Computed values

crystal & symmetry & functional & result \\
\hline
Mn3CrS8 & R-3m & r2SCAN+rVV10 & number of electrons in occupied 3d states per Mn atom 5.3; manganese 3d band centre (filled states only, Fermi level at zero) -3.36 eV; number of electrons in occupied 3d states per Cr atom 4.8; chromium 3d band centre (filled states only, Fermi level at zero) -2.18 eV; number of electrons in occupied 3p states per S atom 4.5; sulfur 3p band centre (filled states only, Fermi level at zero) -3.03 eV \\
CoPt(NH$_{3}$)$_{4}$(C$_{2}$O$_{4}$)$_{2}$·4H$_{2}$O & No. 23 & r2SCAN+U+rVV10 & number of electrons in occupied 2p states per N atom 4.3; occupied N 2p band center relative to the valence band maximum -6.03 eV; number of electrons in occupied 1s states per H atom 0.4; occupied H 1s band center relative to the valence band maximum -7.33 eV; number of electrons in occupied 3d states per Co atom 7.2; occupied Co 3d band center relative to the valence band maximum -1.88 eV \\
Y$_{2}$Ru$_{2}$B$_{2}$C & No. 12 & DFT (r2SCAN) & number of electrons in occupied 4d states per Y atom 1.9; yttrium 4d band centre (filled states only, Fermi level at zero) -2.77 eV; number of electrons in occupied 4d states per Ru atom 7.1; ruthenium 4d band centre (filled states only, Fermi level at zero) -3.49 eV; number of electrons in occupied 2p states per B atom 2.4; boron 2p band centre (filled states only, Fermi level at zero) -3.06 eV \\
W$_{2}$TeS$_{3}$ & No. 187 & r2SCAN+rVV10 & number of electrons in occupied 5d states per W atom 5.0; occupied W 5d band center relative to the valence band maximum -4.26 eV; number of electrons in occupied 5s states per Te atom 1.8; occupied Te 5s band center relative to the valence band maximum -11.71 eV; number of electrons in occupied 5p states per Te atom 4.0; occupied Te 5p band center relative to the valence band maximum -3.81 eV \\
thulium cobalt phosphide (TmCo5P3) & Pnma & DFT (r2SCAN) & number of electrons in occupied 5d states per Tm atom 2.5; number of electrons in occupied 3d states per Co atom 7.9; cobalt 3d band centre (filled states only, Fermi level at zero) -2.17 eV; number of electrons in occupied 3p states per P atom 3.7; phosphorus 3p band centre (filled states only, Fermi level at zero) -5.36 eV \\
NaAuGeTe$_{3}$ & No. 11 & r2SCAN+rVV10 & number of electrons in occupied 5d states per Au atom 9.5; gold 5d band centre (filled states only, Fermi level at zero) -5.11 eV; number of electrons in occupied 4s states per Ge atom 1.7; germanium 4s band centre (filled states only, Fermi level at zero) -7.85 eV; number of electrons in occupied 4p states per Ge atom 2.3; number of electrons in occupied 5s states per Te atom 1.8 \\
Ba$_{6}$Ge$_{2}$ON & No. 225 & r2SCAN+rVV10 & number of electrons in occupied 2p states per O atom 5.3; oxygen 2p band centre (filled states only, Fermi level at zero) -3.01 eV; number of electrons in occupied 2p states per N atom 4.8; nitrogen 2p band centre (filled states only, Fermi level at zero) -0.93 eV \\
La3Ag2Zn & P4/mmm & DFT (r2SCAN) & number of electrons in occupied 3d states per Zn atom 9.9; zinc 3d band centre (filled states only, Fermi level at zero) -7.14 eV \\
C$_{10}$H$_{10}$O$_{7}$ & No. 2 & r2SCAN+rVV10 & number of electrons in occupied 2p states per C atom 2.6; occupied C 2p band center relative to the valence band maximum -4.48 eV; number of electrons in occupied 1s states per H atom 0.6; occupied H 1s band center relative to the valence band maximum -5.79 eV; number of electrons in occupied 2p states per O atom 4.7; occupied O 2p band center relative to the valence band maximum -3.31 eV \\
K$_{2}$GeAs$_{2}$ & No. 72 & r2SCAN+rVV10 & number of electrons in occupied 3p states per K atom 6.0; occupied K 3p band center relative to the valence band maximum -14.53 eV; number of electrons in occupied 4s states per Ge atom 1.3; occupied Ge 4s band center relative to the valence band maximum -9.05 eV; number of electrons in occupied 4p states per Ge atom 2.5; number of electrons in occupied 4s states per As atom 1.7 \\
RbCu2ZrCl8 & P-1 & r2SCAN+U+rVV10 & number of electrons in occupied 4p states per Rb atom 6.0; occupied Rb 4p band center relative to the valence band maximum -9.63 eV; number of electrons in occupied 3d states per Cu atom 9.6; occupied Cu 3d band center relative to the valence band maximum -2.57 eV; number of electrons in occupied 4d states per Zr atom 2.4; number of electrons in occupied 3p states per Cl atom 5.5 \\
tantalum(IV) oxide & No. 14 & DFT (r2SCAN) & number of electrons in occupied 5d states per Ta atom 2.7; occupied Ta 5d band center relative to the valence band maximum -5.01 eV; number of electrons in occupied 2p states per O atom 4.9; occupied O 2p band center relative to the valence band maximum -5.84 eV \\
Hg$_{2}$ReO$_{5}$ & No. 2 & r2SCAN+rVV10 & number of electrons in occupied 5d states per Hg atom 9.8; occupied Hg 5d band center relative to the valence band maximum -5.25 eV; number of electrons in occupied 5d states per Re atom 3.9; occupied Re 5d band center relative to the valence band maximum -5.25 eV; number of electrons in occupied 2p states per O atom 4.8; occupied O 2p band center relative to the valence band maximum -3.09 eV \\
Ti2Zn2Ga & Cmmm & DFT (r2SCAN) & number of electrons in occupied 3d states per Ti atom 3.1; titanium 3d band centre (filled states only, Fermi level at zero) -1.38 eV; number of electrons in occupied 3d states per Zn atom 10; zinc 3d band centre (filled states only, Fermi level at zero) -7.38 eV; number of electrons in occupied 4s states per Ga atom 1.1; gallium 4s band centre (filled states only, Fermi level at zero) -6.94 eV \\
CrFeCoNi & No. 6 & DFT (r2SCAN) & number of electrons in occupied 3d states per Cr atom 5.0; chromium 3d band centre (filled states only, Fermi level at zero) -2.63 eV; number of electrons in occupied 3d states per Fe atom 6.7; iron 3d band centre (filled states only, Fermi level at zero) -3.07 eV; number of electrons in occupied 3d states per Co atom 7.8; cobalt 3d band centre (filled states only, Fermi level at zero) -2.57 eV \\
Ca$_{2}$Zn$_{6}$Al & No. 164 & DFT (r2SCAN) & number of electrons in occupied 3d states per Zn atom 10; zinc 3d band centre (filled states only, Fermi level at zero) -7.55 eV; number of electrons in occupied 3p states per Al atom 3.6; aluminum 3p band centre (filled states only, Fermi level at zero) -2.51 eV \\
LaPt$_{2}$Zn$_{5}$ & No. 71 & DFT (r2SCAN) & number of electrons in occupied 3d states per Zn atom 10; zinc 3d band centre (filled states only, Fermi level at zero) -7.36 eV \\
C6H22N4OS3Sn & P-1 & r2SCAN+rVV10 & number of electrons in occupied 3p states per S atom 4.8; occupied S 3p band center relative to the valence band maximum -1.14 eV \\
Y$_{2}$PdZn & No. 11 & DFT (r2SCAN) & number of electrons in occupied 4d states per Y atom 2.2; yttrium 4d band centre (filled states only, Fermi level at zero) -1.77 eV; number of electrons in occupied 4d states per Pd atom 9.3; palladium 4d band centre (filled states only, Fermi level at zero) -3.45 eV; number of electrons in occupied 3d states per Zn atom 9.9; zinc 3d band centre (filled states only, Fermi level at zero) -7.34 eV \\
Y2CrZnAs2O2 & P-4m2 & DFT (r2SCAN) & number of electrons in occupied 4d states per Y atom 1.4; yttrium 4d band centre (filled states only, Fermi level at zero) -4.70 eV; number of electrons in occupied 3d states per Cr atom 5.0; chromium 3d band centre (filled states only, Fermi level at zero) -2.09 eV; number of electrons in occupied 3d states per Zn atom 10; zinc 3d band centre (filled states only, Fermi level at zero) -7.77 eV \\
La$_{2}$Pd$_{4}$Sn$_{3}$Ge & No. 115 & DFT (r2SCAN) & number of electrons in occupied 5d states per La atom 2.1; lanthanum 5d band centre (filled states only, Fermi level at zero) -2.21 eV; number of electrons in occupied 4f states per La atom 0.2; lanthanum 4f band centre (filled states only, Fermi level at zero) -1.71 eV; number of electrons in occupied 4d states per Pd atom 9.3; palladium 4d band centre (filled states only, Fermi level at zero) -3.38 eV \\
K$_{3}$YAc$_{2}$Se$_{6}$ & No. 12 & r2SCAN+rVV10 & number of electrons in occupied 4p states per Se atom 4.8; occupied Se 4p band center relative to the valence band maximum -1.11 eV \\
BaNdMn$_{2}$O$_{6}$ & No. 123 & r2SCAN+U & number of electrons in occupied 5p states per Ba atom 5.9; barium 5p band centre (filled states only, Fermi level at zero) -11.27 eV; number of electrons in occupied 5d states per Nd atom 1.1; neodymium 5d band centre (filled states only, Fermi level at zero) -3.65 eV; number of electrons in occupied 3d states per Mn atom 4.9; manganese 3d band centre (filled states only, Fermi level at zero) -4.38 eV \\
Cs2PuTa3O12 & R-3m & r2SCAN+U & number of electrons in occupied 5d states per Ta atom 2.3; occupied Ta 5d band center relative to the valence band maximum -3.47 eV; number of electrons in occupied 2p states per O atom 4.8; occupied O 2p band center relative to the valence band maximum -2.24 eV \\
zinc-blende mercury(II) telluride & - & r2SCAN+rVV10 & number of electrons in occupied 5d states per Hg atom 10; mercury 5d band centre (filled states only, Fermi level at zero) -7.08 eV; number of electrons in occupied 5s states per Te atom 1.9; tellurium 5s band centre (filled states only, Fermi level at zero) -11.36 eV; number of electrons in occupied 5p states per Te atom 4.8; tellurium 5p band centre (filled states only, Fermi level at zero) -2.49 eV \\
Y$_{8}$ZnTe$_{4}$S$_{3}$ & No. 166 & r2SCAN+rVV10 & number of electrons in occupied 5p states per Te atom 4.6; tellurium 5p band centre (filled states only, Fermi level at zero) -4.07 eV; number of electrons in occupied 3p states per S atom 4.6; sulfur 3p band centre (filled states only, Fermi level at zero) -5.37 eV \\
C$_{3}$H$_{10}$N$_{10}$O & No. 2 & r2SCAN+rVV10 & number of electrons in occupied 2p states per C atom 2.3; occupied C 2p band center relative to the valence band maximum -6.47 eV; number of electrons in occupied 1s states per H atom 0.5; occupied H 1s band center relative to the valence band maximum -7.38 eV; number of electrons in occupied 2p states per O atom 4.5; occupied O 2p band center relative to the valence band maximum -3.59 eV \\
SrLa5In6 & Immm & DFT (r2SCAN) & number of electrons in occupied 5d states per La atom 2.2; lanthanum 5d band centre (filled states only, Fermi level at zero) -1.75 eV; number of electrons in occupied 4f states per La atom 0.1; lanthanum 4f band centre (filled states only, Fermi level at zero) -0.95 eV; number of electrons in occupied 5s states per In atom 1.3; indium 5s band centre (filled states only, Fermi level at zero) -5.32 eV \\
InGeF3 & P21/m & r2SCAN+rVV10 & number of electrons in occupied 4p states per Ge atom 1.1; occupied Ge 4p band center relative to the valence band maximum -3.89 eV; number of electrons in occupied 2p states per F atom 5.6; occupied F 2p band center relative to the valence band maximum -4.79 eV \\
SrNiCuSi & No. 187 & DFT (r2SCAN) & number of electrons in occupied 3d states per Ni atom 9.0; nickel 3d band centre (filled states only, Fermi level at zero) -1.91 eV; number of electrons in occupied 3d states per Cu atom 9.7; copper 3d band centre (filled states only, Fermi level at zero) -3.63 eV; number of electrons in occupied 3p states per Si atom 3.7; silicon 3p band centre (filled states only, Fermi level at zero) -3.34 eV \\
Y$_{3}$Sc$_{3}$RuBi$_{2}$ & No. 189 & r2SCAN+rVV10 & number of electrons in occupied 4d states per Y atom 2.1; yttrium 4d band centre (filled states only, Fermi level at zero) -1.93 eV; number of electrons in occupied 3d states per Sc atom 1.7; scandium 3d band centre (filled states only, Fermi level at zero) -1.62 eV; number of electrons in occupied 4d states per Ru atom 7.5; ruthenium 4d band centre (filled states only, Fermi level at zero) -2.35 eV \\
Ag$_{3}$RhF$_{8}$ & No. 21 & DFT (r2SCAN) & number of electrons in occupied 4d states per Ag atom 9.6; silver 4d band centre (filled states only, Fermi level at zero) -1.99 eV; number of electrons in occupied 4d states per Rh atom 6.9; rhodium 4d band centre (filled states only, Fermi level at zero) -2.52 eV; number of electrons in occupied 2p states per F atom 5.6; fluorine 2p band centre (filled states only, Fermi level at zero) -4.22 eV \\